Relaxed structures from a DFT study of Mg on Pt's site at the 1/2⟨110⟩ 60° dislocation in Pt (Fm-3m)

They can include metastable forms and reference structures, such as a clean host or a free molecule. Learned potentials proposed many of the starting structures, and made any amorphous part.

The defect in the dipole's cell (MgPt629), relaxed in PBEsol with the first 420 atoms held:
630
Lattice="42.2779 0 -0.6929 1.1936 27.1104 0.6847 0 0 8.3149" pbc="T T T"
Pt 19.886 1.14 -0.294
Pt 40.86 10.074 -0.264
Pt 42.398 12.442 -0.335
Pt 14.929 1.365 -0.198
Pt 28.166 5.28 -0.194
Pt 23.306 5.441 -0.23
Pt 25.012 7.633 -0.173
Pt 39.349 7.726 -0.17
Pt 36.134 9.88 -0.16
Pt 41.211 3.319 -0.053
Pt 33.006 5.25 -0.098
Pt 37.839 5.403 -0.083
Pt 29.799 7.508 -0.136
Pt 34.577 7.553 -0.115
Pt 31.403 9.778 -0.118
Pt 26.667 9.852 -0.117
Pt 23.578 12.271 -0.046
Pt 20.491 14.74 0.061
Pt 22.11 16.962 0.119
Pt 6.497 8.136 0.16
Pt 19.104 19.406 0.208
Pt 20.867 21.591 0.25
Pt 3.283 10.302 0.276
Pt 22.611 23.738 0.27
Pt 1.832 7.935 0.397
Pt 19.376 26.111 0.375
Pt 3.902 3.552 0.641
Pt 0.425 5.613 0.55
Pt 2.385 1.282 0.67
Pt 5.384 5.79 0.67
Pt 7.409 1.505 0.841
Pt 22.359 1.022 1.047
Pt 17.409 1.259 1.143
Pt 24.053 3.176 1.091
Pt 12.444 1.446 1.191
Pt 19.124 3.394 1.151
Pt 9.064 3.68 1.159
Pt 30.59 5.237 1.244
Pt 25.738 5.352 1.16
Pt 20.866 5.542 1.173
Pt 15.929 5.752 1.247
Pt 27.405 7.556 1.227
Pt 22.625 7.728 1.214
Pt 41.734 7.829 1.162
Pt 38.498 9.97 1.181
Pt 14.135 3.605 1.255
Pt 35.419 5.313 1.308
Pt 40.266 5.507 1.277
Pt 10.762 5.854 1.346
Pt 32.19 7.507 1.269
Pt 36.963 7.631 1.253
Pt 17.899 7.949 1.26
Pt 13.284 8.148 1.343
Pt 29.034 9.793 1.27
Pt 33.769 9.811 1.255
Pt 24.306 9.941 1.27
Pt 19.616 10.17 1.302
Pt 25.925 12.167 1.324
Pt 42.171 1.156 1.377
Pt 8.763 8.133 1.436
Pt 14.958 10.408 1.369
Pt 21.236 12.392 1.36
Pt 16.558 12.638 1.411
Pt 22.828 14.614 1.423
Pt 2.049 26.11 1.411
Pt 7.009 26.345 1.436
Pt 10.299 10.499 1.458
Pt 11.866 12.784 1.473
Pt 18.149 14.861 1.467
Pt 13.451 15.044 1.499
Pt 8.742 15.061 1.545
Pt 19.773 17.083 1.526
Pt 15.062 17.283 1.539
Pt 10.327 17.362 1.539
Pt 7.154 19.589 1.536
Pt 3.893 21.74 1.505
Pt 8.726 21.892 1.52
Pt 5.439 24.047 1.453
Pt 5.625 10.413 1.583
Pt 7.17 12.741 1.56
Pt 4.032 14.919 1.631
Pt 5.595 17.263 1.58
Pt 21.477 19.298 1.577
Pt 2.381 19.417 1.591
Pt 16.719 19.502 1.596
Pt 11.931 19.631 1.558
Pt 13.566 21.857 1.617
Pt 10.327 24.161 1.561
Pt 4.186 8.041 1.68
Pt 0.937 10.184 1.742
Pt 2.468 12.557 1.679
Pt 18.426 21.693 1.653
Pt 20.14 23.853 1.695
Pt 15.229 24.049 1.711
Pt 21.849 25.993 1.715
Pt 11.971 26.372 1.709
Pt 16.908 26.219 1.792
Pt 2.878 5.714 1.933
Pt 1.406 3.435 2.005
Pt 4.893 1.414 2.082
Pt 6.46 3.672 2.175
Pt 42.398 12.442 2.437
Pt 19.886 1.14 2.478
Pt 9.943 1.492 2.474
Pt 21.594 3.28 2.498
Pt 23.306 5.441 2.541
Pt 40.859 10.074 2.507
Pt 14.929 1.365 2.573
Pt 16.637 3.508 2.587
Pt 28.166 5.28 2.577
Pt 18.411 5.65 2.59
Pt 8.079 5.824 2.644
Pt 29.799 7.508 2.636
Pt 25.012 7.633 2.599
Pt 39.349 7.726 2.602
Pt 20.252 7.835 2.617
Pt 36.134 9.88 2.612
Pt 41.211 3.319 2.719
Pt 11.615 3.668 2.662
Pt 33.006 5.25 2.674
Pt 37.839 5.403 2.688
Pt 13.394 5.828 2.683
Pt 34.577 7.553 2.657
Pt 15.576 8.061 2.684
Pt 31.403 9.778 2.654
Pt 26.667 9.852 2.654
Pt 21.955 10.049 2.667
Pt 17.285 10.295 2.717
Pt 23.578 12.271 2.726
Pt 11.017 8.177 2.773
Pt 12.629 10.482 2.798
Pt 18.898 12.518 2.77
Pt 14.214 12.732 2.826
Pt 20.491 14.74 2.833
Pt 2.986 23.939 2.84
Pt 4.534 26.236 2.789
Pt 6.497 8.136 2.932
Pt 7.97 10.47 2.898
Pt 9.519 12.784 2.899
Pt 15.803 14.967 2.87
Pt 11.096 15.078 2.904
Pt 22.11 16.962 2.891
Pt 17.423 17.193 2.923
Pt 7.96 17.331 2.938
Pt 12.695 17.344 2.923
Pt 4.767 19.512 2.939
Pt 9.541 19.634 2.925
Pt 6.312 21.83 2.886
Pt 11.142 21.902 2.95
Pt 7.883 24.131 2.87
Pt 9.486 26.403 2.935
Pt 3.283 10.302 3.048
Pt 4.817 12.664 3.001
Pt 6.387 15.004 2.968
Pt 3.231 17.173 3.01
Pt 19.104 19.406 2.98
Pt 14.325 19.58 2.967
Pt 20.867 21.591 3.021
Pt 15.994 21.783 3.035
Pt 22.611 23.738 3.042
Pt 12.779 24.121 3.044
Pt 1.679 14.814 3.077
Pt 17.681 23.958 3.103
Pt 19.376 26.111 3.147
Pt 1.832 7.935 3.169
Pt 14.443 26.308 3.173
Pt 0.425 5.613 3.322
Pt 2.385 1.282 3.441
Pt 3.902 3.552 3.412
Pt 5.385 5.79 3.442
Pt 7.409 1.505 3.613
Pt 22.359 1.022 3.818
Pt 17.409 1.259 3.915
Pt 24.053 3.176 3.863
Pt 19.124 3.394 3.923
Pt 9.064 3.68 3.931
Pt 25.738 5.352 3.931
Pt 20.866 5.543 3.944
Pt 41.734 7.829 3.933
Pt 12.444 1.446 3.963
Pt 14.135 3.605 4.027
Pt 30.59 5.237 4.016
Pt 40.266 5.507 4.048
Pt 15.929 5.752 4.018
Pt 32.19 7.507 4.04
Pt 27.405 7.556 3.998
Pt 36.963 7.631 4.025
Pt 22.625 7.728 3.986
Pt 17.9 7.949 4.032
Pt 29.034 9.793 4.042
Pt 33.769 9.811 4.026
Pt 24.306 9.941 4.042
Pt 38.498 9.97 3.953
Pt 42.171 1.156 4.149
Pt 35.419 5.313 4.079
Pt 10.763 5.854 4.118
Pt 13.284 8.148 4.114
Pt 19.616 10.17 4.074
Pt 14.958 10.408 4.14
Pt 25.925 12.167 4.095
Pt 21.236 12.392 4.132
Pt 8.763 8.133 4.208
Pt 10.299 10.499 4.23
Pt 16.558 12.638 4.183
Pt 11.866 12.784 4.245
Pt 22.828 14.614 4.195
Pt 18.149 14.861 4.239
Pt 5.439 24.047 4.225
Pt 2.049 26.11 4.182
Pt 7.009 26.345 4.208
Pt 7.17 12.741 4.331
Pt 13.451 15.044 4.271
Pt 8.742 15.061 4.316
Pt 19.773 17.083 4.298
Pt 15.062 17.283 4.311
Pt 10.327 17.362 4.311
Pt 21.477 19.298 4.349
Pt 7.153 19.589 4.308
Pt 11.931 19.631 4.33
Pt 3.893 21.74 4.277
Pt 8.726 21.892 4.292
Pt 10.327 24.161 4.332
Pt 5.625 10.413 4.355
Pt 2.468 12.557 4.45
Pt 4.032 14.919 4.403
Pt 5.595 17.263 4.352
Pt 2.381 19.417 4.362
Pt 16.719 19.502 4.367
Pt 18.426 21.693 4.425
Pt 13.566 21.857 4.389
Pt 4.186 8.041 4.452
Pt 0.937 10.184 4.514
Pt 20.14 23.853 4.467
Pt 15.229 24.049 4.482
Pt 21.849 25.992 4.487
Pt 11.971 26.372 4.48
Pt 16.908 26.219 4.564
Pt 2.878 5.714 4.705
Pt 1.406 3.435 4.777
Pt 4.894 1.414 4.854
Pt 6.46 3.672 4.947
Pt 19.886 1.14 5.25
Pt 9.943 1.492 5.246
Pt 42.398 12.442 5.208
Pt 14.929 1.365 5.345
Pt 21.594 3.28 5.27
Pt 28.166 5.28 5.349
Pt 23.306 5.441 5.313
Pt 40.859 10.074 5.279
Pt 16.638 3.508 5.359
Pt 11.615 3.668 5.433
Pt 33.006 5.25 5.445
Pt 18.412 5.65 5.362
Pt 8.079 5.824 5.416
Pt 29.799 7.508 5.408
Pt 25.012 7.633 5.37
Pt 34.577 7.553 5.428
Pt 39.349 7.726 5.373
Pt 20.252 7.835 5.389
Pt 31.403 9.778 5.425
Pt 26.667 9.852 5.426
Pt 36.134 9.88 5.384
Pt 21.955 10.049 5.439
Pt 41.211 3.319 5.491
Pt 37.839 5.403 5.46
Pt 13.394 5.828 5.455
Pt 15.576 8.061 5.456
Pt 11.017 8.177 5.545
Pt 17.285 10.295 5.489
Pt 23.578 12.271 5.498
Pt 18.898 12.518 5.542
Pt 12.629 10.482 5.569
Pt 14.214 12.732 5.597
Pt 20.491 14.74 5.604
Pt 15.803 14.967 5.641
Pt 2.986 23.939 5.612
Pt 7.883 24.131 5.642
Pt 4.534 26.236 5.56
Pt 6.497 8.136 5.703
Pt 7.97 10.47 5.67
Pt 9.519 12.784 5.67
Pt 6.387 15.004 5.739
Pt 11.096 15.078 5.675
Pt 22.11 16.962 5.663
Pt 17.423 17.193 5.695
Pt 7.96 17.331 5.71
Pt 12.695 17.344 5.695
Pt 4.767 19.512 5.711
Pt 9.541 19.634 5.697
Pt 14.325 19.58 5.739
Pt 6.312 21.83 5.658
Pt 11.142 21.902 5.722
Pt 9.486 26.403 5.706
Pt 3.283 10.302 5.819
Pt 4.817 12.664 5.772
Pt 1.679 14.814 5.848
Pt 3.231 17.173 5.782
Pt 19.104 19.406 5.751
Pt 20.867 21.591 5.793
Pt 15.994 21.783 5.807
Pt 22.61 23.738 5.813
Pt 12.779 24.121 5.815
Pt 1.832 7.935 5.94
Pt 17.68 23.958 5.875
Pt 19.376 26.111 5.919
Pt 14.443 26.308 5.944
Pt 0.425 5.613 6.093
Pt 2.385 1.282 6.213
Pt 3.902 3.552 6.184
Pt 5.385 5.79 6.213
Pt 7.409 1.505 6.384
Pt 22.359 1.022 6.59
Pt 24.053 3.176 6.634
Pt 17.409 1.259 6.687
Pt 12.444 1.446 6.735
Pt 19.124 3.394 6.695
Pt 9.064 3.68 6.702
Pt 25.738 5.352 6.703
Pt 20.866 5.543 6.716
Pt 41.734 7.829 6.705
Pt 38.498 9.97 6.725
Pt 14.135 3.605 6.798
Pt 30.59 5.237 6.788
Pt 40.266 5.507 6.82
Pt 15.929 5.752 6.79
Pt 32.19 7.507 6.812
Pt 27.405 7.556 6.77
Pt 36.963 7.631 6.797
Pt 22.625 7.728 6.758
Pt 17.9 7.949 6.803
Pt 29.034 9.793 6.814
Pt 33.769 9.811 6.798
Pt 24.306 9.941 6.814
Pt 19.616 10.17 6.846
Pt 42.171 1.156 6.921
Pt 35.419 5.313 6.851
Pt 10.762 5.854 6.889
Pt 13.284 8.148 6.886
Pt 14.958 10.408 6.912
Pt 25.925 12.167 6.867
Pt 21.236 12.392 6.904
Pt 8.763 8.133 6.98
Pt 10.299 10.499 7.002
Pt 16.558 12.638 6.954
Pt 11.866 12.784 7.017
Pt 22.828 14.614 6.966
Pt 18.149 14.861 7.011
Pt 13.451 15.044 7.042
Pt 3.893 21.74 7.048
Pt 5.439 24.047 6.996
Pt 2.049 26.11 6.954
Pt 7.009 26.345 6.979
Pt 5.625 10.413 7.126
Pt 7.17 12.741 7.103
Pt 8.742 15.061 7.088
Pt 19.773 17.083 7.07
Pt 5.595 17.263 7.123
Pt 15.062 17.283 7.083
Pt 10.327 17.362 7.083
Pt 21.477 19.298 7.12
Pt 2.381 19.417 7.134
Pt 16.719 19.502 7.139
Pt 7.153 19.589 7.08
Pt 11.931 19.631 7.101
Pt 8.726 21.892 7.063
Pt 10.327 24.161 7.104
Pt 4.186 8.041 7.224
Pt 2.468 12.557 7.222
Pt 4.032 14.919 7.174
Pt 18.426 21.693 7.196
Pt 13.566 21.857 7.16
Pt 20.14 23.853 7.239
Pt 0.937 10.184 7.286
Pt 15.229 24.049 7.254
Pt 21.849 25.992 7.259
Pt 16.908 26.219 7.336
Pt 11.971 26.372 7.252
Pt 1.406 3.435 7.549
Pt 2.878 5.714 7.477
Pt 4.893 1.414 7.625
Pt 6.46 3.672 7.718
Pt 9.943 1.492 8.018
Pt 21.594 3.28 8.042
Pt 16.637 3.508 8.131
Pt 18.411 5.65 8.134
Pt 11.615 3.668 8.205
Pt 8.079 5.824 8.187
Pt 13.393 5.828 8.227
Pt 20.252 7.835 8.16
Pt 15.576 8.061 8.227
Pt 21.955 10.049 8.211
Pt 11.017 8.177 8.317
Pt 17.285 10.295 8.261
Pt 12.629 10.482 8.341
Pt 18.898 12.518 8.314
Pt 4.533 26.236 8.332
Pt 7.97 10.47 8.442
Pt 14.214 12.732 8.369
Pt 9.519 12.784 8.442
Pt 15.803 14.967 8.413
Pt 11.096 15.078 8.447
Pt 6.312 21.83 8.429
Pt 2.986 23.939 8.384
Pt 7.883 24.131 8.414
Pt 4.817 12.664 8.544
Pt 6.387 15.004 8.511
Pt 17.423 17.193 8.467
Pt 7.96 17.331 8.482
Pt 12.695 17.344 8.467
Pt 4.767 19.512 8.483
Pt 9.541 19.634 8.468
Pt 14.325 19.58 8.511
Pt 11.142 21.902 8.493
Pt 9.485 26.403 8.478
Pt 1.679 14.814 8.62
Pt 3.231 17.173 8.554
Pt 15.994 21.783 8.578
Pt 17.68 23.958 8.647
Pt 12.779 24.121 8.587
Pt 14.443 26.308 8.716
Pt 24.826 0.915 -0.367
Pt 29.762 0.774 -0.283
Pt 26.502 3.088 -0.286
Pt 39.261 14.59 -0.261
Pt 37.698 12.224 -0.212
Pt 31.407 2.98 -0.134
Pt 28.276 12.093 -0.077
Pt 32.986 12.08 -0.124
Pt 29.86 14.35 -0.052
Pt 34.559 14.398 -0.143
Pt 34.723 0.8 -0.013
Pt 39.686 1.031 0.012
Pt 36.293 3.098 -0.031
Pt 25.169 14.496 0.011
Pt 31.433 16.635 -0.039
Pt 32.963 19.03 -0.008
Pt 26.77 16.729 0.055
Pt 28.446 18.991 0.084
Pt 30.991 21.281 0.098
Pt 23.829 19.183 0.163
Pt 25.808 21.384 0.175
Pt 27.61 23.532 0.174
Pt 29.299 25.693 0.24
Pt 32.683 23.458 0.26
Pt 24.327 25.875 0.28
Pt 34.324 25.633 0.591
Pt 36.296 21.355 0.744
Pt 39.341 25.857 0.749
Pt 37.804 23.587 0.774
Pt 42.796 23.825 0.777
Pt 41.3 21.533 0.863
Pt 27.287 0.829 1.026
Pt 39.895 19.214 1.02
Pt 40.05 12.33 1.114
Pt 41.608 14.704 1.06
Pt 38.445 16.847 1.141
Pt 28.952 3.02 1.154
Pt 35.342 12.135 1.224
Pt 36.914 14.475 1.189
Pt 32.245 0.741 1.267
Pt 33.849 3.01 1.325
Pt 30.631 12.059 1.29
Pt 32.209 14.352 1.294
Pt 33.764 16.658 1.292
Pt 35.227 18.997 1.254
Pt 37.194 0.904 1.402
Pt 38.746 3.202 1.353
Pt 27.514 14.404 1.368
Pt 29.101 16.654 1.396
Pt 30.712 18.955 1.426
Pt 24.442 16.838 1.476
Pt 26.152 19.074 1.513
Pt 28.311 21.307 1.523
Pt 33.589 21.298 1.52
Pt 30.122 23.472 1.544
Pt 23.316 21.482 1.602
Pt 25.095 23.625 1.607
Pt 26.805 25.768 1.625
Pt 0.869 17.07 1.682
Pt 31.78 25.67 1.738
Pt 35.231 23.452 2.032
Pt 36.821 25.722 2.108
Pt 41.832 25.984 2.121
Pt 38.836 21.431 2.249
Pt 40.313 23.704 2.181
Pt 42.275 19.315 2.332
Pt 24.825 0.914 2.405
Pt 40.792 16.962 2.446
Pt 29.749 0.786 2.491
Pt 26.502 3.087 2.486
Pt 39.263 14.588 2.509
Pt 37.534 19.107 2.512
Pt 31.407 2.983 2.639
Pt 32.985 12.077 2.648
Pt 37.699 12.223 2.56
Pt 34.562 14.388 2.632
Pt 36.105 16.729 2.605
Pt 36.291 3.094 2.74
Pt 28.277 12.093 2.694
Pt 29.862 14.353 2.72
Pt 31.433 16.637 2.734
Pt 34.718 0.792 2.758
Pt 39.68 1.03 2.781
Pt 25.169 14.497 2.783
Pt 26.77 16.728 2.826
Pt 32.969 18.996 2.762
Pt 28.444 18.987 2.857
Pt 23.827 19.182 2.935
Pt 30.939 21.282 2.866
Pt 1.463 21.638 2.912
Pt 27.591 23.528 2.948
Pt 25.781 21.38 2.951
Pt 32.645 23.457 3.041
Pt 29.282 25.69 3.013
Pt 24.325 25.874 3.052
Pt 34.308 25.627 3.365
Pt 36.317 21.349 3.526
Pt 37.808 23.584 3.546
Pt 42.799 23.827 3.548
Pt 39.333 25.856 3.517
Pt 41.311 21.533 3.631
Pt 27.286 0.83 3.8
Pt 41.608 14.704 3.832
Pt 39.897 19.21 3.787
Pt 28.951 3.022 3.926
Pt 40.05 12.33 3.886
Pt 38.446 16.843 3.911
Pt 32.249 0.738 4.039
Pt 35.342 12.133 3.996
Pt 36.915 14.473 3.957
Pt 35.226 19.004 4.042
Pt 33.849 3.01 4.096
Pt 38.746 3.204 4.123
Pt 30.631 12.06 4.062
Pt 27.514 14.404 4.14
Pt 32.209 14.353 4.065
Pt 33.764 16.658 4.063
Pt 37.198 0.906 4.173
Pt 29.1 16.654 4.169
Pt 24.442 16.838 4.248
Pt 30.71 18.957 4.199
Pt 26.152 19.074 4.285
Pt 28.32 21.308 4.287
Pt 33.608 21.313 4.332
Pt 30.122 23.472 4.322
Pt 23.319 21.483 4.378
Pt 25.096 23.626 4.383
Pt 26.805 25.768 4.399
Pt 0.869 17.071 4.455
Pt 31.773 25.678 4.492
Pt 35.254 23.447 4.813
Pt 36.83 25.723 4.879
Pt 41.836 25.987 4.891
Pt 38.87 21.432 5.011
Pt 40.323 23.71 4.95
Pt 42.273 19.317 5.105
Pt 24.826 0.915 5.177
Pt 40.792 16.963 5.219
Pt 29.762 0.775 5.268
Pt 26.502 3.088 5.258
Pt 37.698 12.223 5.332
Pt 39.262 14.588 5.282
Pt 37.544 19.102 5.28
Pt 31.408 2.981 5.41
Pt 32.986 12.08 5.421
Pt 34.559 14.396 5.404
Pt 36.107 16.715 5.371
Pt 34.727 0.8 5.528
Pt 36.293 3.098 5.51
Pt 28.277 12.093 5.466
Pt 29.861 14.352 5.492
Pt 31.431 16.637 5.508
Pt 32.967 19.006 5.53
Pt 39.69 1.035 5.551
Pt 25.169 14.497 5.554
Pt 26.771 16.729 5.598
Pt 28.445 18.99 5.629
Pt 30.998 21.287 5.633
Pt 23.83 19.184 5.707
Pt 25.815 21.385 5.725
Pt 1.467 21.638 5.685
Pt 27.611 23.531 5.721
Pt 32.673 23.461 5.827
Pt 29.295 25.695 5.787
Pt 24.326 25.875 5.824
Pt 34.332 25.631 6.135
Pt 36.371 21.336 6.307
Pt 37.82 23.59 6.318
Pt 42.799 23.826 6.32
Pt 39.349 25.864 6.288
Pt 41.308 21.534 6.407
Pt 27.29 0.83 6.571
Pt 41.608 14.704 6.604
Pt 39.896 19.214 6.562
Pt 28.953 3.02 6.697
Pt 40.05 12.33 6.657
Pt 36.914 14.474 6.732
Pt 38.444 16.845 6.684
Pt 32.253 0.738 6.809
Pt 30.631 12.059 6.833
Pt 35.342 12.137 6.768
Pt 32.21 14.356 6.837
Pt 33.76 16.681 6.838
Pt 35.243 18.997 6.799
Pt 37.213 0.919 6.945
Pt 33.851 3.012 6.868
Pt 38.748 3.204 6.896
Pt 27.514 14.405 6.911
Pt 29.101 16.657 6.941
Pt 24.442 16.838 7.02
Pt 30.717 18.965 6.968
Pt 26.154 19.073 7.057
Pt 28.378 21.314 7.062
Mg 33.664 21.288 7.077
Pt 23.328 21.485 7.147
Pt 30.143 23.471 7.092
Pt 0.869 17.071 7.226
Pt 25.103 23.628 7.152
Pt 26.811 25.77 7.17
Pt 31.803 25.649 7.274
Pt 35.275 23.465 7.573
Pt 36.862 25.755 7.65
Pt 40.318 23.71 7.723
Pt 41.838 25.986 7.664
Pt 38.846 21.435 7.796
Pt 42.273 19.317 7.877
Pt 40.791 16.964 7.99
Pt 36.105 16.721 8.15
Pt 37.539 19.108 8.057
Pt 1.464 21.638 8.457
